## δ-Pd$_2$Al$_3$
HSE results
remark: without LO-TO splitting
highest zone-center phonon frequency: 338 cm-1

## rhombohedral As1 Ba3 H3 Mg3 P2 (space group R3, rhombohedral)
r²SCAN results
mean electron effective mass: 0.42 m_e

## tetragonal Al2 Ga1 N3 (space group P4/nmm, tetragonal)
PET-OMat-S+D3(BJ) (machine-learned potential) results
mean lattice thermal conductivity at 300 K: 19.92 W/(m K)
lattice thermal conductivity across the c axis at 300 K: 21.97 W/(m K)
lattice thermal conductivity along the c axis at 300 K: 15.81 W/(m K)
mean lattice thermal conductivity at 300 K with a single isotope of each element: 20.04 W/(m K)

## brownmillerite Sr2In2O5 (space group Ima2), +2.4% biaxial strain in the (100) plane
r²SCAN results
lowest optical phonon at the zone centre (negative if imaginary): 81.21 cm⁻¹
mean electronic relative permittivity: 3.892
long-wavelength refractive index (mean over directions): 1.973